Calculations on L12 PtCu3 with B3LYP yield a lattice constant a of 3.778 Å. As measured, PtCu3 (Pm-3m) has a = 3.682 Å (ordered Cu3Au type).

Calculations on A15 V3Ga (Pm-3n) with DFT (r2SCAN) yield a lattice constant a of 4.816 Å. In the lab, it shows a = 4.816 Å (A15).